DFT results

At the r2SCAN level, TaCsB2O6 (No. 189) shows a net magnetic moment μ of 0.00 Bohr magnetons per atom.
At the r2SCAN level, cadmium diphosphate (No. 12) shows an E_f of -2.12 eV atom⁻¹.
At the r2SCAN level, Al2Pd (No. 225) shows an E_f of -0.63 eV atom⁻¹.
At the r2SCAN level, Be6Rh4Sc (No. 187) shows an E_f of -0.37 eV atom⁻¹.
At the r2SCAN+rVV10 level, r-BS (R-3m) shows an E_f of -0.49 eV atom⁻¹.
According to r2SCAN, CdMg2F6 (No. 162) has a pressure derivative of the highest zone-centre vibrational frequency of 7.42 cm⁻¹ per GPa, a Grüneisen parameter γ of the highest Γ-point mode of 1.39, a ∂ω/∂P (highest-energy Raman-active phonon) of 7.42 cm⁻¹ per GPa, a minimum Grüneisen parameter of zone-center modes above 50 cm⁻¹ of -2.77, a bulk modulus from hydrostatic compression of 89 GPa and a frequency of the highest optical mode at q = 0 neglecting LO–TO splitting of 478 cm^-1.
Experimentally, TiB2 (P6/mmm) has a density of 4.52 g/cm³ (hexagonal, theoretical density) and a cohesive energy of 435 kcal/mol (298 K). At the r2SCAN level, hexagonal titanium diboride shows a ρ_calc of 4.52 g cm⁻³, an E_coh of 6.80 eV atom⁻¹ and a D(EF) of 0.12 per eV per atom.
According to r2SCAN, Zr3Y2O9 (No. 1) has an E_f of -3.82 eV atom⁻¹.
At the r2SCAN level, AcTeSe (No. 14) shows a ρ_calc of 7.58 g cm⁻³, a formation energy ΔEcp relative to the most competing phases of 7 meV atom⁻¹, an E_coh of 4.66 eV atom⁻¹ and a D(EF) of 0.08 per eV per atom.
At the r2SCAN level, YLaB4C4 (No. 83) shows a cell volume per atom of 10.9 Å3/atom.
At the r2SCAN level, CdK2Ge2F12 (No. 160) shows a ρ_calc of 3.62 g cm⁻³, a formation energy ΔEcp relative to the most competing phases of 37 meV atom⁻¹ and an E_coh of 4.03 eV atom⁻¹.
According to r2SCAN, YAs2P3 (No. 11) has a cell volume per atom of 22.1 Å3/atom.